DFT results

Compound, Space group, Method, Remark, Result, measured
ordered TaAs0.75P0.25, C2, GGA-PBE, -, calculated density 11.83 g/cm^3; average distance from each atom to its closest neighbor 2.584 angstrom; cell parameter a 4.857 angstrom; unit-cell parameter b 11.66 angstrom; c lattice constant 4.856 angstrom; cell angle beta (conventional cell) 90.25 degrees, -
zirconium tin molybdenum telluride Zr2SnMoTe8, P2/m, rVV10, not the ground state, calculated density 6.255 g/cm^3; average distance from each atom to its closest neighbor 2.871 angstrom; cell parameter a 7.277 angstrom; unit-cell parameter b 3.884 angstrom; c lattice constant 13.56 angstrom; cell angle beta (conventional cell) 100.9 degrees, -
indium gallium aluminum oxide InGaAl2O6, Cm, GGA-PBEsol, -, calculated density 5.128 g/cm^3; average distance from each atom to its closest neighbor 1.851 angstrom; cell parameter a 12.35 angstrom; unit-cell parameter b 3.074 angstrom; c lattice constant 5.857 angstrom; cell angle beta (conventional cell) 103.0 degrees, -
T2-phase sodium niobate, -, GGA-PBEsol, -, calculated density 4.612 g/cm^3; average distance from each atom to its closest neighbor 2.079 angstrom; cell parameter a 5.468 angstrom; c lattice constant 3.947 angstrom; average nearest-neighbor distance around Nb (CN = 6) 1.974 angstrom, "a = 5.564, c = 3.943 Å (phase II, tetragonal, 873 K); NaNbO3 (orthorhombic, Pbcm): density = 4.55 g/cm³"
W2S5O, I4/mmm, r²SCAN, -, calculated density 4.921 g/cm^3; average distance from each atom to its closest neighbor 2.177 angstrom; cell parameter a 6.620 angstrom; c lattice constant 8.378 angstrom; average nearest-neighbor distance around O (CN = 2) 1.921 angstrom; average nearest-neighbor distance around S (CN = 2) 2.331 angstrom, -
Ga4AlP2As3, Cm, r²SCAN, -, calculated density 4.527 g/cm^3; average distance from each atom to its closest neighbor 2.392 angstrom; cell parameter a 20.51 angstrom; unit-cell parameter b 3.949 angstrom; c lattice constant 5.578 angstrom; cell angle beta (conventional cell) 105.8 degrees, -
In6P2SbAs3, Pm, r²SCAN, -, calculated density 5.313 g/cm^3; average distance from each atom to its closest neighbor 2.616 angstrom; cell parameter a 6.104 angstrom; unit-cell parameter b 4.323 angstrom; c lattice constant 13.00 angstrom; cell angle beta (conventional cell) 90.02 degrees, -
CsKAgInBr6, F-43m, GGA-PBEsol, -, calculated density 4.519 g/cm^3; average distance from each atom to its closest neighbor 2.925 angstrom; cell parameter a 10.87 angstrom; average nearest-neighbor distance around Cs (CN = 12) 3.844 angstrom; average nearest-neighbor distance around K (CN = 12) 3.844 angstrom, -